{"formula": "Bi2Ca2Sr", "sg": "P-3m1", "xc": "r2SCAN shifted to the HSE06 gap with spin–orbit coupling", "calculated absorption threshold measured from the band-gap energy [eV]": 0.30, "absorption threshold for vertical transitions at α = 10 μm⁻¹ [eV]": 1.81, "direct absorption coefficient at 589 nm [per μm]": 28, "maximum theoretical PV efficiency for a 0.5-micrometer-thick absorber (direct absorption only) [%]": 26.3}
{"formula": "Bi4Ca8H2O", "sg": "I4/mmm", "xc": "r2SCAN shifted to the HSE06 gap with spin–orbit coupling", "calculated absorption threshold measured from the band-gap energy [eV]": 0.49, "absorption threshold for vertical transitions at α = 10 μm⁻¹ [eV]": 2.12, "direct absorption coefficient at 589 nm [per μm]": 9.6, "maximum theoretical PV efficiency for a 0.5-micrometer-thick absorber (direct absorption only) [%]": 18.1}
{"formula": "AlSr2SbSe5", "sg": "Cmc21", "xc": "r2SCAN+rVV10 shifted to the HSE06 gap", "calculated absorption threshold measured from the band-gap energy [eV]": 0.29, "absorption threshold for vertical transitions at α = 10 μm⁻¹ [eV]": 2.65, "direct absorption coefficient at 589 nm [per μm]": 0.00, "maximum theoretical PV efficiency for a 0.5-micrometer-thick absorber (direct absorption only) [%]": 15.4}
{"formula": "Ag3NbTe2S2", "sg": "Cmm2", "xc": "r2SCAN+rVV10 shifted to the HSE06 gap", "calculated absorption threshold measured from the band-gap energy [eV]": 0.46, "absorption threshold for vertical transitions at α = 10 μm⁻¹ [eV]": 2.58, "direct absorption coefficient at 589 nm [per μm]": 0.00, "maximum theoretical PV efficiency for a 0.5-micrometer-thick absorber (direct absorption only) [%]": 13.6}
{"formula": "CeTl2As2O6", "sg": "C2/m", "xc": "r2SCAN+rVV10 shifted to the HSE06 gap", "calculated absorption threshold measured from the band-gap energy [eV]": 0.29, "absorption threshold for vertical transitions at α = 10 μm⁻¹ [eV]": 3.09, "direct absorption coefficient at 589 nm [per μm]": 0.15, "maximum theoretical PV efficiency for a 0.5-micrometer-thick absorber (direct absorption only) [%]": 15.6}
{"formula": "Gd2Cl5", "sg": "P21/m", "xc": "r2SCAN+rVV10 shifted to the HSE06 gap", "calculated absorption threshold measured from the band-gap energy [eV]": 0.14, "absorption threshold for vertical transitions at α = 10 μm⁻¹ [eV]": 2.01, "direct absorption coefficient at 589 nm [per μm]": 13, "maximum theoretical PV efficiency for a 0.5-micrometer-thick absorber (direct absorption only) [%]": 27.8}
{"formula": "AuZnF6", "sg": "P21/c", "xc": "r2SCAN shifted to the HSE06 gap", "calculated absorption threshold measured from the band-gap energy [eV]": 0.19, "absorption threshold for vertical transitions at α = 10 μm⁻¹ [eV]": 2.41, "direct absorption coefficient at 589 nm [per μm]": 0.00, "maximum theoretical PV efficiency for a 0.5-micrometer-thick absorber (direct absorption only) [%]": 14.7}
{"formula": "PdLa2N2", "sg": "I4/mmm", "xc": "r2SCAN shifted to the HSE06 gap", "calculated absorption threshold measured from the band-gap energy [eV]": 0.00, "absorption threshold for vertical transitions at α = 10 μm⁻¹ [eV]": 1.22, "direct absorption coefficient at 589 nm [per μm]": 28, "maximum theoretical PV efficiency for a 0.5-micrometer-thick absorber (direct absorption only) [%]": 21.4}